bare W(110) surface relative to amorphous SiO2 with 4.1 OH nm⁻², initial uptake of HfCl4 after the inhibitor 2,2,6,6-tetramethyl-3,5-heptanedione (enol) (100 Pa; a layer with a one-molecule gap in each cell wherever it stays), P_prec = 10 Pa; transition-state theory on optB88-vdW//r2SCAN+rVV10 (no better than guessing on published processes) (remark: r2SCAN+rVV10 missed its lab check on sticking probabilities; first steps on ideal surfaces, not a film's selectivity; one patch of a glass that a learned potential made; the slab has a lower form; this approach missed its lab check on selectivity; uptake on SiO2 may be too low; uptake on W(110) may be too high); base-10 logarithm of the uptake rate on W(110) relative to SiO2 at 150 °C 0.0; base-10 logarithm of the uptake rate on W(110) relative to SiO2 at 250 °C 0.0; base-10 logarithm of the uptake rate on W(110) relative to SiO2 at 350 °C 0.0